DFT results

[PET-OMAD-S (machine-learned potential)] Ba-Sr-Ag-Bi compound BaSrAgBi in F-43m: longitudinal speed of sound in a polycrystal = 2.853 km/s, transverse speed of sound in a polycrystal = 1.609 km/s, elastic Debye temperature = 165.3 K
[MACE-MPA-0 (machine-learned potential)] Nb5Se3S in Cm: shear modulus (Hill average) = 49.98 GPa, Young's modulus (Hill average) = 132.3 GPa, Poisson's ratio (Hill average) = 0.324, longitudinal speed of sound in a polycrystal = 5.120 km/s, transverse speed of sound in a polycrystal = 2.615 km/s, elastic Debye temperature = 329.7 K